Calculated properties

| compound | symmetry | system | theory | remark | result | expt. |
|---|---|---|---|---|---|---|
| Ti3Pt4Si4 | C2/m | Sn substituting for Si (next to 6 Pt and 3 Ti), 1 in 12 | r2SCAN | - | unit-cell edge length a 7.878 angstrom; b-axis lattice constant 12.72 angstrom; lattice parameter c 3.931 angstrom; ⟨d⟩ from the doped site to its 9 NNs 2.746 angstrom; relative change in mean atomic volume 2.418 % | - |
| Ti4Ru5Ga | P4/mmm | - | r2SCAN | - | V/N 14.2 Å³ per atom | - |
| Sr4PSbCl2 | P2/m | - | PBEsol | - | E_form -1.61 eV per atom | - |
| SnSi6CGe6 | Cm | Bi incorporated on the Ge sublattice (site 6 of 6), 1/18 substitution | GFN1-xTB (tight binding) | - | electronic DOS in a window of about ±0.4 eV centered on the Fermi energy 0.113 states/eV per atom | - |
| In4GaP5 (100) surface | I-4m2 | 8.2 Å slab | vdW-DF2 | doubtful: it includes the strain energy of another functional's geometry | surface energy σ 0.62 J/m^2 | - |
| Ta8Rh2GaSn | P422 | - | PBEsol | - | electronic DOS in a window of about ±0.4 eV centered on the Fermi energy 0.859 states/eV per atom; Hill shear modulus 59.72 GPa; modulus of elasticity (Hill average) 163.7 GPa; highest Gamma-point phonon wavenumber of the calculated cell 307.5 1/cm; Poisson's ratio from the Hill-averaged bulk and shear moduli 0.371; isotropic aggregate VP 4.441 km s⁻¹ | - |
| GeO2 | Pnma | - | MACE-MPA-0+D3(BJ) (machine-learned potential) | - | E_form -1.78 eV per atom | GeO2 (phase not stated): formation enthalpy = -580 kJ/mol (298 K) |
| InGa7P5As3 | Cm | neutral missing As atom (site 1 of 3), 32-atom simulation cell | r2SCAN | - | average outward displacement of the defect's nearest neighbors -0.136 angstrom; largest host-atom relaxation distance 0.485 angstrom | - |